DFT results

Cu2 Ga2 La1 Y1 (P-3m1, #164); DFT-r2SCAN; interband ε2 (3 eV) 7.9; interband ε2 (5 eV) 8.8